Computed values

Within r2SCAN+rVV10, a neutral Te atom on Si's site in clean Si(001)-2×1, with its top two layers of Ge (2.36 nm² cell) is found to have a ⟨d(Te–host)⟩, layer 3, between dimer rows of 2.69 angstrom, a mean bond length ⟨d(Te–host)⟩ for Te at a site in the 6th atomic layer of 2.64 angstrom and a mean host–Te bond length for substitutional Te in the ninth atomic layer of 2.66 angstrom.